Crystal & Case & Functional & Remark & Result \\
\hline
dissociation of adsorbed HCOOH into adsorbed CHOH and O on CO-precovered Rh(111) (6.0 CO per nm²) & cell cross-section 1.01 nm^2 & RPBE//rev-vdW-DF2 & not checked against measurements & Δ$_{r}$E for separately adsorbed species 1.00 eV \\
amorphous InGaZnO4 of low density (5.24 g/cm³) & O atom (bonded to 1 In and 2 Zn; to 1 In, 1 Ga and 1 Zn without the defect; 2.51 Å from the defect) at an O vacancy (charge +2; the missing O was bonded to 1 In and 3 Zn; nearest metals In at 2.2 Å, Zn at 2.3 Å, Zn at 2.4 Å, Zn at 2.5 Å and Ga at 3.6 Å) & r²SCAN & not checked against measurements; a learned potential made the glass; includes a lasting rearrangement of the glass; without the cell's charged background, about 0.2 eV higher per unit of positive charge; with the core hole its sign may differ & ΔE$_{B}$(O 1s, initial state) with respect to the pristine-film O average -0.16 eV; O 1s binding energy shift in the initial-state approximation, relative to the same atom without the defect 0.39 eV \\
reaction SiH3Cl* → SiH2Cl* + H* on Si-terminated ZrSi2(021) (axes c < a < b) & - & rev-vdW-DF2 & not checked against measurements & Δ$_{r}$E for separately adsorbed species -1.22 eV \\
Si-precovered Mo(110) (10.7 Si per nm²) with adsorbed SiH$_{3}$ & cell cross-section 1.12 nm^2 & RPBE//rev-vdW-DF2 & the same calculation in rev-vdW-DF2 missed its lab check on clean surfaces & formation energy w.r.t. SiH$_{4}$(g) + H$_{2}$(g) -0.43 eV; coverage-induced change in adsorption energy from the clean surface (positive if weaker) 1.17 eV \\